Simulation summary

EAM (force field) run on Ti2Ni5 [R-3m] finished: K0 = 106 GPa
PET-OMat-S (machine-learned potential) run on Co4Al3Si [R3] finished: K0 = 172 GPa
PET-OMat-S+D3(BJ) (machine-learned potential) run on YAgSe2 [P-421m] finished: K0 = 55 GPa
GGA-PBEsol run on Ba6Mo2N6O [R-3] finished: K0 = 56 GPa
EAM (force field) run on Mg5Zr4 [I4/mmm] finished: K0 = 81 GPa
GGA-PBEsol run on EuPt [P63/mmc] finished: K0 = 80 GPa
MACE-MPA-0 (machine-learned potential) run on Ca2LaIn9 [I4/mmm], 67% unlike-species pairs, I4/mmm ordering finished: K0 = 35 GPa
MACE-MPA-0 (machine-learned potential) run on MoIrSi [P-62m] finished: K0 = 285 GPa
HSE run on TiPdNi2Ge2 [P4mm] finished: K0 = 156 GPa
r²SCAN run on IrCu2Al4 [Cmmm] finished: K0 = 150 GPa
SevenNet-0 (machine-learned potential) run on Pd5Ag2Te [I4mm] finished: K0 = 112 GPa
GFN1-xTB (tight binding) run on TaPd7 [I4/mmm] finished: K0 = 166 GPa
r²SCAN run on HfMn2As2 [I4/mmm] finished: K0 = 180 GPa
HSE run on Ti5Nb4Ir [P4/mmm], constrained to the Ti5Mo4Ir lattice finished: K0 = 211 GPa
PET-OMat-S (machine-learned potential) run on Fe4Al3 [I4/mmm] finished: K0 = 119 GPa
MACE-MPA-0 (machine-learned potential) run on YLiO2 [P63/mmc] finished: K0 = 92 GPa
GGA-PBEsol run on Co6Sn5Al [Cmmm] finished: K0 = 144 GPa
HSE06+D3 run on Kr [R-3m] finished: K0 = 2 GPa; vs lab value: Kr (fcc, Fm-3m): bulk modulus = 3.5 GPa
EAM (force field) run on AgCu [P4/mmm] (remark: doubtful: it relaxed to a cell whose proportions differ from the given one's by over 8%) finished: K0 = 138 GPa
GGA-PBEsol run on La2Rh4FeSb3 [P-4m2] finished: K0 = 134 GPa
HSE run on Nb2In [I4/mmm] finished: K0 = 144 GPa
PET-OMat-S (machine-learned potential) run on Rh4Pt6NiRu [P-1] finished: K0 = 241 GPa
HSE run on Mg3ZnO4 [Cmmm] finished: K0 = 172 GPa
r²SCAN run on Au2CdSiSe3Te [Cm], external pressure of 0.5 GPa finished: K0 = 33 GPa
PET-OMat-S (machine-learned potential) run on Lu2GeSe [R-3m], constrained to the Lu2SiSe lattice finished: K0 = 71 GPa
MACE-MPA-0 (machine-learned potential) run on PbHg3Te4 [P-43m] finished: K0 = 35 GPa
GGA-PBEsol run on AuCdAlTe3 [Cm] finished: K0 = 50 GPa
MACE-MPA-0 (machine-learned potential) run on WCu7 [Fm-3m] finished: K0 = 151 GPa
PET-MAD-S 1.6 (machine-learned potential) run on InGa4P2As3 [Imm2] finished: K0 = 66 GPa
PET-MAD-S 1.6 (machine-learned potential) run on NaMg2Zn2Bi3 [R-3m] finished: K0 = 27 GPa
SevenNet-l3i5 (machine-learned potential) run on Al4AsSb3 [R3m] finished: K0 = 52 GPa
MEAM (force field) run on Fe2CoNi9 [P4/mmm] finished: K0 = 188 GPa